Calculated properties

In₂AsPS₄Se₄ (space group C2) was studied in HSE06 (remark: doubtful: it includes the strain energy of another functional's geometry), where its energy of mixing from InPS2Se2 and InAsS2Se2 in the C2 structure equals 0.845 meV/atom.